formula & symmetry & system & functional & remark & result \\
\hline
silver hexafluorotitanate & P-31m & Ag-site Mn, sublattice concentration 1/6 & DFT (r2SCAN) & - & total magnetization of the cell 4.01 μ_B; largest single-site spin moment (m_max) 4.618 μ_B \\
delafossite copper indium oxide & R-3m & Cu-site Ru, sublattice concentration 1/7 & AM05 & - & total magnetization of the cell 3.074 μ_B; largest single-site spin moment (m_max) 2.261 μ_B \\
monoclinic gadolinium orthoniobate & - & Nb-site Mg, sublattice concentration 1/4 & DFT (r2SCAN) & - & total magnetization of the cell 25 μ_B; largest single-site spin moment (m_max) 6.924 μ_B \\
AuCuGa2O4 & P-6m2 & Cu-site Pt, sublattice concentration 1/4 & BEEF-vdW & - & total magnetization of the cell 0.936 μ_B; largest single-site spin moment (m_max) 0.304 μ_B \\
YFBr2 & - & neutral Br-site vacancy in a sheet, 36 atoms/cell & r2SCAN+rVV10 & - & total magnetization of the cell 1 μ_B; largest single-site spin moment (m_max) 0.176 μ_B \\
Y3MoO6 & R-3 & Ti substituting for Y, 16.7% Ti & LAK & doubtful & total magnetization of the cell 5 μ_B; largest single-site spin moment (m_max) 2.460 μ_B \\
ScSH & P-6m2 & Cd substituting for Sc, 1 in 8 & rSCAN & doubtful: the moment doesn't fit the electron count, so bands are partly filled on this k-mesh & total magnetization of the cell 0.629 μ_B; largest single-site spin moment (m_max) 0.053 μ_B \\
Gd2CuS2Te2O14 & P-1 & neutral O-site vacancy (site 7 of 7), 42 atoms/cell & DFT-PBEsol & - & total magnetization of the cell 30 μ_B; largest single-site spin moment (m_max) 6.878 μ_B \\
Ca2MnO3 & P-3m1 & Mn-site In, sublattice concentration 1/4 & DFT (r2SCAN) & doubtful: the moment doesn't fit the electron count, so bands are partly filled on this k-mesh & total magnetization of the cell 15 μ_B; largest single-site spin moment (m_max) 4.521 μ_B \\
ordered Cs0.5Rb1.5ZnSn & Pm & Zn-site Al, sublattice concentration 1/8 & DFT-PBEsol & doubtful: the moment doesn't fit the electron count, so bands are partly filled on this k-mesh & total magnetization of the cell 0.750 μ_B; largest single-site spin moment (m_max) 0.084 μ_B \\
ordered In0.4Al0.6P0.4As0.6 & Cm & neutral P-site vacancy (next to 2 Al and 2 In), 30 atoms/cell & DD-RSH-CAM & doubtful & total magnetization of the cell 1 μ_B \\
Ba2CuWO6 & I4/mmm & O-site Cl (5-fold site), sublattice concentration 1/24 & r2SCAN+rVV10 & - & total magnetization of the cell 3 μ_B; largest single-site spin moment (m_max) 0.593 μ_B \\
2H-moly disulfide & P63/mmc & Mo-site Cu, 12.5% Cu-doped & DD-PBE0 & doubtful & total magnetization of the cell 1 μ_B \\
RbK2Bi & Fm-3m & Rb-site Ba, sublattice concentration 1/8 & hybrid DFT (HSE06) & doubtful & total magnetization of the cell 1 μ_B \\
ZrSn4S4Se6 & P3m1 & Se-site P (site 4 of 6), sublattice concentration 1/18 & r2SCAN+D3(BJ) & doubtful: the moment doesn't fit the electron count, so bands are partly filled on this k-mesh & total magnetization of the cell 0.750 μ_B; largest single-site spin moment (m_max) 0.182 μ_B \\
2H-SnS2 & P-3m1 & Mn substituting for Sn, 1 in 9 & r2SCAN+rVV10 & - & total magnetization of the cell 3 μ_B; largest single-site spin moment (m_max) 3.211 μ_B \\